m-HfO2, W_Hf–Va_Hf, charge -1, spin 1/2, about C1 symmetry, nucleus: O with 4 Hf at 2.12 to 2.25 Å, 2.74 Å from the atom with the most spin; r²SCAN on HSE06 geometries (remark: this charge is never the stable one; in a test radical the isotropic part was over 25% off the all-electron value); ¹⁷O isotropic hyperfine coupling constant: -4.46 MHz; anisotropic ¹⁷O hyperfine coupling constant b (A∥ = a + 2b): -3.72 MHz
theta-Al2O3 (C2/m), Mg_Al defect, charge +1, spin 1, on the Al site with 6 O at a mean 1.93 Å, about Cs symmetry, nucleus: O with 2 Al at 1.73 Å and 1 Mg at 1.94 Å, 2.82 Å from the atom with the most spin; HSE06; ¹⁷O isotropic hyperfine coupling constant: -4.20 MHz; anisotropic ¹⁷O hyperfine coupling constant b (A∥ = a + 2b): -3.41 MHz; ¹⁷O quadrupolar coupling constant CQ: 3.07 MHz; electric field gradient asymmetry parameter: 0.18; atomic spin population (Voronoi partitioning): 0.051 electrons; PAW-sphere s spin population of the atom: 0.001 electrons